crystal  system  method  remark  mean Sb–host bond distance with Sb in the 2nd atomic layer [Å]
clean Ge(111)-(2×2) with adatoms  neutral Sb atom on Ge's site, cell cross-section 1.66 nm² parallel to the surface  r²SCAN+rVV10  its electronic state is in doubt  2.67